First-principles data

Compound	System	Functional	Remark	Shortest bond length Ga-C [Å]	Longest bond length Ga-C [Å]	Shortest bond length Ga-Ru (to the surface) [Å]	Longest bond length Ga-Ru (to the surface) [Å]	Bond length Ga-Al (to the surface) [Å]	Height above the adsorbate-free surface's top heavy atom [Å]
clean (110) surface of RuAl	Ga atom (bonded to 3 C, and to 2 Ru and Al of the surface) of intact adsorbed GaMe3, adsorbed at a surface density of 1.00 × 10¹⁴ per cm²	r2SCAN+rVV10	at best metastable, as a reacted form is lower	1.98	2.26	2.56	2.63	2.66	2.2